Simulation summary

DFT-PBE run on Hf2ZrSnTi4O16 (C2, no. 5) (remark: doubtful: the cell and its end members may not have kept one structure) finished: ΔH_mix relative to HfZrTi2O8 (I-4) and HfSnTi2O8 (I-4) = -0.032 meV atom⁻¹